Calculated properties

We ran PBEsol (partly with r2SCAN force constants) + T-matrix and Boltzmann transport on interstitial Fe in wurtzite AlN (P63mc) (charge +3, 1 unpaired electron, no free-carrier scattering, 1e20 defects/cm³, averaged over directions) (remark: the same calculation in r2SCAN missed its lab check on dopants that give free carriers; the defect's scattering is probably a little low; leaves out scattering by the defect's spin or reorientation) and found that its 300 K lattice thermal conductivity with phonon MFPs boundary-limited to 20 nm is 24.6 W/m-K, its 300 K lattice thermal conductivity with phonon MFPs boundary-limited to 100 nm is 48.0 W/m-K and its 300 K lattice thermal conductivity with phonon MFPs boundary-limited to 1000 nm is 83.6 W/m-K.

When SiH2I2 adsorbed on Sc/Si-terminated ScSi(010) (axes c < a < b) is calculated with detailed balance with unit sticking on rev-vdW-DF2 (remark: this method missed its lab check on binding energies; an adsorbate has partly split; some starts fell apart, so it may be short-lived), the log10 of the desorption rate constant in s⁻¹ at 200 °C is -17.4, the log10 of the desorption rate constant in s⁻¹ at 300 °C is -11.5 and the log10 of the desorption rate constant in s⁻¹ at 400 °C is -7.4.

When a Tc-on-Zr substitution in monoclinic ZrO$_2$ (charge -3, spin 1, about C1 symmetry, nucleus: Zr with 7 O at 2.05 to 2.29 Å, 3.19 Å from the atom with the most spin) is calculated with HSE06 (remark: hardly checked against measurements for such a metal; this charge is never the stable one; the ground state is unsure; the isotropic part is numerically unsure by about 3 MHz; the isotropic part lacks core polarization), the smallest-magnitude principal value of the ⁹¹Zr hyperfine tensor is -5.26 MHz, the intermediate-magnitude principal value of the ⁹¹Zr hyperfine tensor is -5.97 MHz and the A(⁹¹Zr) principal value (largest in magnitude) is -6.64 MHz.

When the band of the antisymmetric C-H stretch of CH3 bonded to O (2 modes per cell) at the reacting site after the step MeOH → OMe* + H* (MeOH dissociates at a bond to H) on Ru(0001) with 0.25 ML of O in hcp hollows, (2×2) (simulation cell of 1.0 nm²) is calculated with PBEsol (remark: not checked against measurements; the product may have lower forms), the infrared intensity per cell for polarization perpendicular to the surface is 0.1 km/mol.

We ran transition-state theory with Eckart tunneling on ωB97M-V//ωB97X-D3(BJ) on the gas-phase formation of SiH$_4$ and HF from SiH$_3$F and H$_2$ by protonolysis (remark: this method missed its lab check on rates) and found that its log10 of the reaction efficiency k/k$_{coll}$ at 100 °C in the high-pressure limit is -36.2, its log10 of the reaction efficiency k/k$_{coll}$ at 200 °C in the high-pressure limit is -29.2, its log10 of the reaction efficiency k/k$_{coll}$ at 300 °C in the high-pressure limit is -24.6 and its log10 of the reaction efficiency k/k$_{coll}$ at 400 °C in the high-pressure limit is -21.3.

When an O atom (bonded to 3 In and 1 Zn; 3.50 Å from the defect) at an O vacancy with one H 4.1 Å away (charge -1; as H on metal; the missing O was bonded to 2 In and 2 Zn; the metals nearest to the vacant site are Zn at 1.6 Å, In at 1.8 Å, In at 2.5 Å, In at 3.1 Å and Zn at 3.3 Å) in amorphous In-Zn mixed oxide with a molar In-to-Zn ratio of 1:1 is calculated with r2SCAN (remark: such values missed their lab check; a learned potential made the glass; metals trap two of the electrons, and in HSE06 such forms are almost never as stable as charge +1), the NQCC C_Q for ¹⁷O is -1.74 MHz and the electric field gradient asymmetry parameter is 0.76.

When cleavage on the (0001) plane of Si (P6$_3$/mmc, No. 194) (2H diamond-type polytype, separated between layers 2.37 Å apart) is calculated with r2SCAN, the energy per unit area to pull the two half-crystals rigidly apart by 0.15 Å is 0.105 J m-2, the energy per unit area to pull the two half-crystals rigidly apart by 0.3 Å is 0.350 J m-2, the energy per unit area to pull the two half-crystals rigidly apart by 0.45 Å is 0.664 J m-2, the energy per unit area to pull the two half-crystals rigidly apart by 0.6 Å is 1.004 J m-2, the energy per unit area to pull the two half-crystals rigidly apart by 0.8 Å is 1.456 J m-2 and the energy per unit area to pull the two half-crystals rigidly apart by 1.05 Å is 1.978 J m-2.

We ran PBEsol on randomly placed Si atoms on Cr sites in Cr$_3$Si (Pm$\bar{3}$n, No. 223) (defect site fraction 6.2/100 overall, 8% on Cr sites, spin-polarized with FM initial guess) and found that its mean absolute local magnetic moment is 0.00 μB and its largest absolute magnetic moment on any atom is 0.02 μB.

We ran LAK with a full core hole on r2SCAN geometries on an O atom (neighbours Ga at 1.90 Å (which has 5 O), Zn at 1.90 Å (4 O), Zn at 1.95 Å (4 O)) in amorphous Ga-Zn mixed oxide with a molar Ga-to-Zn ratio of 2:1 (melt-quench model no. 2, without defects, 1 eV smearing, energy calibration from the experimental ZnO peak position) (remark: not checked against measurements; a learned potential made the glass) and found that its oxygen K-edge photoabsorption cross section at peak 1 of 3 is 1.04 Mb, its O K-edge XAS peak cross-section (peak 2 of 3) is 0.78 Mb and its maximum cross-section of the 3rd of 3 peaks in the O K-edge absorption spectrum is 0.37 Mb.

We ran r2SCAN ΔSCF on HSE06 geometries on an O atom (bonded to 1 Si at 1.61 Å, 1 Zn at 1.97 Å and 1 In at 2.37 Å; 5.7 Å from the defect's centre; 0.1 Å into the amorphous SiO2 from the interface) at an O vacancy with added H (charge +1; 1.0 Å into the amorphous InGaZnO4 from the interface) in a stack of amorphous InGaZnO$_4$ with an amorphous SiO$_2$ overlayer (model #2) (remark: atoms' shifts narrowly missed their lab check; one small model of the interface; includes a wider rearrangement of the stack) and found that its O 1s binding energy shift with respect to the same atom without the defect is 0.16 eV.

When an O-on-N substitution paired with antisite B on the N sublattice in h-BN (at the measured lattice, charge 0, spin 1/2, about C1 symmetry, nucleus: B with 1 N at 1.42 Å, 1 O at 1.53 Å and 1 B at 1.55 Å, 1.55 Å from the atom with the most spin) is calculated with HSE06, the C$_Q$(¹¹B) is -4.61 MHz, the asymmetry parameter η is 0.52, the local spin population from Voronoi analysis is 0.157 electrons, the spin-up minus spin-down s occupation in the atom's PAW sphere is 0.001 electrons and the p contribution to the site's PAW-sphere spin magnetisation is 0.067 electrons.

We ran ωB97M-V/C-PCM//B3LYP-D4 on the aqueous reaction H2O2 + SiF(OH)(GeH3)2 → H2O + SiF(OH)(GeH3)(OGeH3) (undissociated molecules at 1 mol/L in pure water, no explicit solvent) (remark: checked against only a few measurements) and found that its reaction free energy at 25 °C is -471.9 kJ mol⁻¹.

When an O atom (bonded to 1 In and 3 Ga; to 3 Ga without the defect; 3.64 Å from the defect) at an O vacancy holding one H (charge -1; as H on metal; the missing O was bonded to 2 In and 2 Ga; nearest metals In at 1.6 Å, In at 2.0 Å, Ga at 2.2 Å, Ga at 3.0 Å and Ga at 3.3 Å) in amorphous In-Ga mixed oxide with a molar In-to-Ga ratio of 2:1 is calculated with r2SCAN (remark: not checked against measurements; a learned potential made the glass; it may ionize in a larger cell; metals trap two of the electrons, and in HSE06 such forms are almost never as stable as charge +1; includes a lasting rearrangement of the glass; without the cell's charged background, about 0.2 eV higher per unit of positive charge; with the core hole its sign may differ), the ΔE$_B$(O 1s, initial state) with respect to the pristine-film O average is 0.67 eV and the initial-state O 1s core-level shift (CLS) from the same atom's binding energy in the pristine structure is 0.00 eV.

We ran HSE06 on a Hf-on-Y substitution paired with a F-on-O substitution in cubic Y$_2$O$_3$ (charge -1, spin 1/2, on the Y site with 6 O at a mean 2.28 Å, about C1 symmetry, nucleus: Y with 6 O at 2.24 to 2.38 Å, 3.71 Å from the atom with the most spin) and found that its local spin population from Voronoi analysis is 0.133 electrons, its spin-up minus spin-down s occupation in the atom's PAW sphere is 0.005 electrons, its p contribution to the site's PAW-sphere spin magnetisation is 0.021 electrons, its d contribution to the site's PAW-sphere spin magnetisation is 0.061 electrons and its atomic f spin population ρ$_f$ (PAW sphere) is 0.005 electrons.

We ran HSE06-D3//r2SCAN+rVV10 on Cl$_2$ on the bare GaAs(110) surface (molecular adsorption, coverage 0.74 nm⁻²) (remark: the same calculation in r2SCAN+rVV10 missed its lab check; at best metastable, as a reacted form is lower in r2SCAN+rVV10) and found that its E$_{ads}$ (negative for stable adsorption) is -0.52 eV.

When a B-on-Ge substitution in α-quartz GeO$_2$ (P3$_1$21, No. 152) (total magnetic moment 2 μB for q = +1 and 1 μB for q = 0, metastable configuration at q = +1) is calculated with HSE06 (remark: the same atoms are lower as another defect), the ΔQ (+1/0) is 2.67 amu^½ Å and the max. atomic displacement, +1/0 is 0.18 Å.

When Ir(CH$_2$CHCH$_2$)$_3$* dissociation to Ir(CH$_2$CHCH$_2$)$_2$(CH$_2$CCH$_2$)* + H* on CO/Ir(111) with 5.6 CO species/nm² (A = 1.61 nm²) is calculated with RPBE//rev-vdW-DF2 (remark: the barrier may be too low, as DFT didn't follow the whole path; any barrier to entering the layer is left out), the transition-state energy referenced to the vapor-phase reactant is 1.63 eV.

When a Mo vacancy defect paired with a P-on-S substitution in 2H-MoS$_2$ (P6$_3$/mmc, No. 194) (2H stacking, cell parameters taken from experiment, defect charge -3) is calculated with r2SCAN (remark: such values missed their lab check, which had only other elements; an unsure alignment), the initial-state S 2p core-level binding-energy shift relative to the perfect crystal, averaged over 2 atoms 3.9 Å from the defect center is -1.06 eV and the initial-state Mo 3d core-level binding-energy shift relative to the perfect crystal, averaged over 2 atoms 4.1 Å from the defect center is -1.17 eV.

When an In atom (neighbours O at 2.13, 2.13, 2.21, 2.22, 2.28 and 2.30 Å; nearest metal Zn at 2.87 Å; 4.97 Å from the defect) at an O vacancy with one H 2.0 Å away (charge 0; as H on metal; the missing O was bonded to 1 In, 1 Ga and 1 Zn; the metals nearest to the vacant site are Ga at 1.7 Å, In at 2.3 Å, Zn at 2.6 Å, Zn at 2.9 Å and Ga at 3.4 Å) in amorphous In-Ga-Zn-O (In:Ga:Zn = 2:1:1) is calculated with r2SCAN (remark: a learned potential made the glass; this form is never the stable one in HSE06), the s-like net spin within the atom's PAW radius is 0.003 electrons, the p spin population ρ$_p$ inside the atom's PAW sphere is 0.002 electrons and the l = 2 spin population in the atom's PAW augmentation sphere is 0.001 electrons.

When diffusion of Zr along the fcc Cu Σ5 (310)[001] symmetric tilt GB is calculated with PBEsol (remark: the same calculation in r2SCAN missed its lab check; may depend on the cell's width), the E$_m$^[001] (Zr interstitial/interstitialcy) is 2.02 eV.

When an O atom (bonded to 1 In and 2 Ga; 2.88 Å from the defect) at an O vacancy holding one H (charge +1; as H on metal; the missing O was bonded to 1 In and 2 Ga; nearest metals Ga at 1.8 Å, In at 2.3 Å, Zn at 2.8 Å, Zn at 2.8 Å and Zn at 3.1 Å) in amorphous In-Ga-Zn oxide (In:Ga:Zn = 1:2:1) is calculated with LAK on r2SCAN geometries (remark: such values missed their lab check; a learned potential made the glass), the NQCC C_Q for ¹⁷O is 5.66 MHz.

When the reaction HCl* → Cl* + H* on Ru/Si-terminated CsCl-type RuSi(110) precovered with 6.2 P per nm² (A = 0.97 nm²) is calculated with r2SCAN+rVV10//rev-vdW-DF2 (remark: the same calculation in rev-vdW-DF2 missed its lab check on clean surfaces' barriers; the surface itself rearranges), the E$_a$ of the reverse step, with the products adsorbed apart as the reference is 0.76 eV.

We ran PBE0-D3(BJ)//ωB97X-D3(BJ) on the exchange reaction RuH(O)F$_3$(g) + BH$_3$(g) → RuH$_2$(O)F$_2$(g) + BH$_2$F(g) (remark: not checked against measurements; a species has a lower, rearranged form) and found that its H(products) − H(reactants) at 298 K is -187.2 kJ mol⁻¹.

When a S-on-O substitution in monoclinic Ga$_2$O$_3$ (charge +3, spin 1/2, on the O site with 3 Ga at a mean 1.91 Å, about C1 symmetry, nucleus: S with 1 O at 1.58 Å and 2 Ga at 2.36 to 2.51 Å, part of the defect and with the most spin) is calculated with r2SCAN on HSE06 geometries (remark: this charge is never the stable one), the C$_Q$(³³S) is 40.6 MHz and the local spin population from Voronoi analysis is 0.550 electrons.

We ran PBEsol on rescaled r2SCAN geometries on a free-standing 0.86 nm diameter [001] nanowire of IrSi (Pnma, No. 62) (26 atoms/cell, cell formula Ir$_{13}$Si$_{13}$, 300 K, I ∥ wire axis) (remark: not checked against measurements) and found that its ballistic conductance G$_b$ is 2.06 G₀, its ballistic conductance per unit cross-sectional area is 0.274 ×10¹⁵ S/m², its ballistic G/A as a fraction of the bulk value is 0.830 and its (σ/τ)/(σ/τ)_bulk at equal constant τ is 0.577.

When an O-on-As substitution in AlAs (charge +1, C3v symmetry, local vibrational mode: the highest of 5, 2-fold degenerate) is calculated with RPBE at r2SCAN's lattice (remark: the structure may be metastable in r2SCAN), the harmonic vibrational frequency (64-site supercell, single k-point) is 448 cm^-1.

We ran r2SCAN+rVV10 on one He atom on free-standing monolayer h-BN with a triangular 16-atom hole (ten B and six N) whose 12 rim atoms are replaced by O (inequivalent top and bottom sides of the relaxed defect, top assigned to one of them by convention) (remark: r2SCAN+rVV10 missed its lab check on the few such cases measured) and found that its adsorption energy E$_{ads}$ (upper-face physisorbed state, negative if bound) is -0.007 eV.

When the reaction H$_2$O* → OH* + H* on Si-terminated PtSi(011) (axes b < a < c) precovered with 7.6 O per nm² (A = 1.58 nm²) is calculated with harmonic transition-state theory on optB88-vdW//rev-vdW-DF2 (remark: the same calculation in rev-vdW-DF2 missed its lab check on clean surfaces' barriers; the surface itself rearranges; the layer rearranges into a lower form than its reference; the layer has a lower arrangement that the search missed; counts from the reactant's rearranged layer; may include a further rebuilding of the surface; may be too fast, as any rise to the separated fragments isn't counted), the log10 of the forward rate constant in s⁻¹ at 200 °C is 7.7, the log10 of the forward rate constant in s⁻¹ at 300 °C is 8.6 and the log10 of the forward rate constant in s⁻¹ at 400 °C is 9.3.

We ran PBEsol on VC (Fm-3m) (in tension along [111], other stresses relaxed) (remark: not checked against measurements; in r2SCAN an instability sets in before the peak) and found that its critical engineering strain ε$_c$ at peak tensile stress is 35 %.

When the ligand transfer F* + GaCl3 → Cl* + GaFCl2, which hands Cl to a top In atom (originally bonded to 3 O and 3 F) on fluorine-terminated bixbyite-type In$_2$O$_3$(111) with a F surface density of 3.4 nm⁻² (cell area 1.78 nm²) is calculated with transition-state theory on r2SCAN+rVV10 (remark: this method missed its lab check on barriers; a higher saddle may lie on the way; the products lie above the transition state; the reagent may bind far more strongly at the surface's O), the log10 of the rate constant (s⁻¹) from the adsorbed state at 150 °C is -3.4, the log10 of the rate constant (s⁻¹) from the adsorbed state at 250 °C is -0.4 and the log10 of the rate constant (s⁻¹) from the adsorbed state at 350 °C is 1.5.

We ran r2SCAN on amorphous Zn$_2$SiO$_4$ with one added In atom (ground-state site in each structural model, averaged over models) (remark: not checked against measurements; a learned potential made the glass; a charge between them is left out, as it didn't stay on the guest) and found that its (+3/+1) defect level above the top of the valence band is 1.75 eV.

We ran transition-state theory on HSE06-D3(BJ)//r2SCAN+rVV10 on the reaction O-GaCl2* + H2O → O-GaCl(OH)* + HCl (co-reactant's ligand exchange; following O-H* + GaCl3 → O-GaCl2* + HCl; the grafted Ga is bonded to one O and one OH of the surface) on hydroxylated rutile SnO2(110), with 4.7 terminal OH and 4.7 bridging OH per nm² (1.29 nm² cell) (remark: r2SCAN+rVV10 missed its lab check on barriers; sensitive to the slab's thickness; the products lie above the transition state) and found that its log10 of the rate constant in s⁻¹ from the adsorbed state at 300 °C is 4.7 and its log10 of the rate constant in s⁻¹ from the adsorbed state at 400 °C is 6.0.